DFT results

alpha-Zr2N2S, +1% biaxial strain in the (0001) plane by PBEsol => average electron effective mass 0.44 m0